- hydroxylated monoclinic HfO<sub>2</sub>(001) surface (7.6 bridging OH/nm²), N atom (in C6H18HfN3; bonded to 2 C and Hf; one of 2 alike) of the adsorbed product of the step O-H* + Hf(NMe2)4 → O-Hf(NMe2)3* + HNMe2, adsorbate coverage of 0.95 per nm²: r²SCAN+rVV10 (remark: the product may have lower forms) shortest N–C bond 1.44 Å, maximum N–C bond length 1.45 Å, N–Hf bond length 2.07 Å, height h above the top non-H atom of the adsorbate-free slab 2.6 Å
- O(2×1)/Mo(110) with threefold-hollow adsorption at θ_O = 0.5, N atom (in C9H17HfN2; bonded to 2 C and Hf) of reacted HfCp(NMe2)3 (split into C9H17HfN2 (on Mo and O) and C2H6N (on Mo)), adsorbate coverage of 0.89 per nm²: r²SCAN+rVV10 (remark: other products may be lower) shortest N–C bond 1.45 Å, maximum N–C bond length 1.46 Å, N–Hf bond length 2.07 Å, height h above the top non-H atom of the adsorbate-free slab 2.9 Å
- α-cristobalite SiO<sub>2</sub>(101) slab with single (Q3) silanols at a coverage of 4.9 nm⁻², N atom (in C4H13N2OZr; bonded to 2 C and Zr; accepting an H bond from O; one of 2 alike) of the adsorbed product of the step O-Zr(NMe2)3* + H2O → O-Zr(NMe2)2(OH)* + HNMe2 (earlier: Zr(NMe2)4 binds at O-H and loses NMe2 as HNMe2), adsorbate coverage of 0.61 per nm²: r²SCAN+rVV10 (remark: the product may have lower forms) shortest N–C bond 1.46 Å, maximum N–C bond length 1.47 Å, N–Zr bond length 2.12 Å, H···A hydrogen-bond length (accepted from O) 1.89 Å, height h above the top non-H atom of the adsorbate-free slab 1.8 Å
- hydroxylated monoclinic ZrO<sub>2</sub>(-111) surface (4.5 bridging OH/nm²), N atom (in C12H33HfN4; bonded to 2 C and Hf, and to Zr of the surface) of reacted Hf(NEtMe)4 (turned into C12H33HfN4 (with H from the slab, on O and Zr)), adsorbate coverage of 0.75 per nm²: r²SCAN+rVV10 (remark: other products may be lower) shortest N–C bond 1.47 Å, maximum N–C bond length 1.48 Å, N–Hf bond length 2.27 Å, bond length between adsorbate N and surface Zr 2.37 Å, height h above the top non-H atom of the adsorbate-free slab 0.9 Å
- Si0.5Ge0.5(100)-(2×1), with one H on each dimer atom, N atom (in C5H9N2, which has no bond to the surface; bonded to 3 C; one of 2 alike) of reacted 1,3-dimethylimidazol-2-ylidene (turned into C5H9N2 (with H from the slab, with no bond to the surface)), coverage 0.82 per nm²: r²SCAN+rVV10 (remark: one random arrangement of the alloy; other products may be lower) shortest N–C bond 1.38 Å, maximum N–C bond length 1.44 Å, height h above the top non-H atom of the adsorbate-free slab 2.8 Å
- clean α-Al<sub>2</sub>O<sub>3</sub>(0001), N atom (in C6H16NSi; bonded to 2 C and Si, and to Al of the surface) of reacted SiH3(NiPr2) (split into C6H16NSi (on Al and O) and H (on Al)), adsorbate coverage of 0.73 per nm²: r²SCAN+rVV10 (remark: other products may be lower) shortest N–C bond 1.52 Å, maximum N–C bond length 1.53 Å, N–Si bond length 1.84 Å, bond length between adsorbate N and surface Al 1.99 Å, height h above the top non-H atom of the adsorbate-free slab 2.4 Å
- bare RuAl(110), N atom (bonded to 2 C and Si) of intact adsorbed SiH3(NiPr2), coverage 1.00 per nm²: r²SCAN+rVV10 (remark: at best metastable, as a reacted form is lower) shortest N–C bond 1.45 Å, maximum N–C bond length 1.47 Å, N–Si bond length 1.73 Å, height h above the top non-H atom of the adsorbate-free slab 3.5 Å
- bare (0001)-oriented ruthenium surface, N atom (bonded to 2 C and Mo) of intact adsorbed Mo(NMe2)4, adsorbate coverage of 0.99 per nm²: r²SCAN+rVV10 shortest N–C bond 1.44 Å, maximum N–C bond length 1.45 Å, N–Mo bond length 2.08 Å, height h above the top non-H atom of the adsorbate-free slab 4.3 Å
- NH<sub>2</sub>- and NH-covered beta-phase Si<sub>3</sub>N<sub>4</sub>(0001) (6.0 and 6.0 per nm², respectively), N atom (in C4H14HfN3; bonded to 2 C and Hf; one of 2 alike) of the adsorbed product of the step N-Hf(NMe2)3* + NH3 → N-Hf(NH2)(NMe2)2* + HNMe2 (earlier: Hf(NMe2)4 binds at N-H and loses NMe2 as HNMe2), adsorbate coverage of 0.67 per nm²: r²SCAN+rVV10 (remark: the product may have lower forms) shortest N–C bond 1.44 Å, maximum N–C bond length 1.45 Å, N–Hf bond length 2.05 Å, height h above the top non-H atom of the adsorbate-free slab 3.0 Å
- bare (110)-oriented tungsten surface, N atom (bonded to 2 C, and to W of the surface) of intact adsorbed 1,2,4-triazole, adsorbate coverage of 0.88 per nm²: r²SCAN+rVV10 shortest N–C bond 1.37 Å, maximum N–C bond length 1.43 Å, bond length between adsorbate N and surface W 2.11 Å, height h above the top non-H atom of the adsorbate-free slab 2.2 Å